When a surface W atom (bonded to 10 W, and to 2 C of the adsorbate; 0.1 Å above the adsorbate-free surface's top heavy atom; one of 2 alike) beside the adsorbed product of the step CoCp2 → Co(C5H5)* + C5H5* on bare W(110) (coverage 0.88 per nm²) is calculated with r2SCAN ΔSCF on r2SCAN+rVV10 geometries (remark: its lab check passed, but had no case like this; the product may have lower forms), the core-level W 4f7/2 binding energy (from the Fermi level, calibrated to one measured line) is 31.24 eV, the core-level W 4f7/2 binding-energy shift (relative to the substrate's own line) is -0.15 eV, the initial-state part of the W 4f7/2 shift (relative to the substrate's own line) is 0.00 eV and the final-state (screening) part of the W 4f7/2 shift (relative to the substrate's own line) is -0.15 eV.